Simulation summary

crystal	case	functional	remark	result
oxygen vacancy near the a-HfO2/a-InGaZn4O7 interface	at a depth of 1.8 Å in amorphous InGaZn4O7 from interface 1	HISS	one site in one model; one charge is only metastable; the glass itself may hold the carrier; a lower structure may be missing; the same calculation in HSE06 missed its lab check	transition level above valence band of amorphous InGaZn4O7 (+2/0) 3.75 eV
near-interface In_Al in an a-Al2O3/a-InGaZn4O7 stack	distance to interface 1 = 0.9 Å, in a-Al2O3, O coordination number 4	TASK	one site in one model; one charge is only metastable; the glass itself may hold the carrier; not converged with the cell's size; the same calculation in HSE06 missed its lab check	transition level above valence band of amorphous InGaZn4O7 (+1/0) -0.76 eV